Calculated properties

At the r²SCAN+rVV10 level, VTe₂ (C2/m) shows an exfoliation energy of 22.08 meV/Å².
At the r²SCAN level, the NaBiSe₂(101̄7) surface (R3̄m) shows a surface energy of 0.34 J/m².
At the r²SCAN level, the NpGe₃(100) surface (Pm3̄m) (slab: large) shows an adsorption energy of S by r2SCAN of -1.81 eV.
According to r²SCAN, the Ca₈BiTa₁₁O₃₈(111̄) surface (P2) (remark: may be polar) has a surface energy of 1.07 J/m².
At the r²SCAN level, the NbPt₃(021) surface (Pmmn) shows a work function of 5.04 eV.
According to r²SCAN, the neutral N vacancy in ZrTiN₂ (R3̄m) has a change of the net moment by a vacancy of 0.00 μB.
As measured, AgScSe2 (orthorhombic, AgErSe2 type, P212121) has a density of 5.33 g/cm³ (X-ray density). According to HSE, AgScSe2 (P-3m1) has a theoretical least direct gap of 2.26 eV, a density of 5.88 g/cm³ and an energy above competing phases of 7 meV/atom.
According to r²SCAN, NaHgAsO₄ (Cmcm) has a volume of 13.8 Å³ per atom.